DFT results

According to DFT-HSE06, interstitial W in rutile MgF2 (P42/mnm) has a shortest W–F bond length, q = -1 of 2.27 Å and a shortest W–F bond length, q = -2 of 2.29 Å.